DFT results

Crystal  System  Theory  Remark  (4+/3+) thermodynamic transition level above the valence band edge [eV]
Pt interstitial in a-Al₂O₃  energetically preferred site of each cell, arithmetic mean over cells  r2SCAN+rVV10 on r2SCAN geometries  not checked against measurements; a learned potential made the glass; charge or spin leaves the guest in some cells; an electronic state is unsure; inside a band  -0.72